First-principles data

Mn₂FeGe [P4/mmm, no. 123] by DFT-r2SCAN → density 7.53 g/cm³, energy above competing phases 28 meV/atom, cohesive energy 3.86 eV/atom, states at Fermi level 0.59 per eV per atom
FeCo₅Ga₆ [Immm, no. 71] by DFT-r2SCAN → density 9.05 g/cm³, energy above competing phases 73 meV/atom, cohesive energy 3.92 eV/atom, states at Fermi level 0.30 per eV per atom
Fe₂PdSb₆ [P2₁2₁2, no. 18] by r2SCAN+rVV10 → density 8.21 g/cm³, cohesive energy 3.54 eV/atom, states at Fermi level 0.22 per eV per atom
RuSiO₄ [P4̄2₁m, no. 113] by DFT-r2SCAN → density 5.85 g/cm³, energy above competing phases 124 meV/atom, cohesive energy 5.70 eV/atom
B₇C₆N₇ [R3m, no. 160] by DFT-r2SCAN → density 3.50 g/cm³, cohesive energy 6.95 eV/atom
KPd6TiS8 [Pm-3] by DFT-r2SCAN → density 5.60 g/cm³, cohesive energy 4.07 eV/atom, states at Fermi level 0.417 per eV per atom
monoclinic ScOF by DFT-r2SCAN → density 3.88 g/cm³, energy above competing phases -28 meV/atom, cohesive energy 6.64 eV/atom
Ta₂WO₅I₆ [C2, no. 5], spin-restricted by r2SCAN+D4 → density 6.12 g/cm³
Pt4Ge [P-1] by DFT-r2SCAN → density 18.44 g/cm³, energy above competing phases 34 meV/atom, cohesive energy 5.54 eV/atom, states at Fermi level 0.58 per eV per atom
NdPd₂Sb [P2₁/c, no. 14], spin-restricted by r2SCAN+rVV10 → density 9.43 g/cm³, states at Fermi level 0.171 per eV per atom
Sc₃Co₄Pd₂In₂Sn [Immm, no. 71] by DFT-r2SCAN → density 8.00 g/cm³, energy above competing phases 49 meV/atom, cohesive energy 4.42 eV/atom, states at Fermi level 0.36 per eV per atom
Co2HfSnO6 [I4122] by r2SCAN+U+rVV10 → density 7.24 g/cm³, energy above competing phases 113 meV/atom
NiHfS₃ [C2/m, no. 12] by r2SCAN+rVV10 → density 5.51 g/cm³, energy above competing phases 135 meV/atom, cohesive energy 5.32 eV/atom, states at Fermi level 0.33 per eV per atom
Ba4Ga10Sb4O17 [P1], no spin by DFT-r2SCAN → density 5.65 g/cm³, cohesive energy 4.74 eV/atom
Cu₂Pd₃Te₄ [Cm, no. 8] by r2SCAN+rVV10 → density 8.38 g/cm³, energy above competing phases 98 meV/atom, cohesive energy 3.70 eV/atom, states at Fermi level 0.50 per eV per atom
Cu3GaO6 [R-3m] by DFT-r2SCAN → density 4.56 g/cm³, energy above competing phases 152 meV/atom, cohesive energy 4.00 eV/atom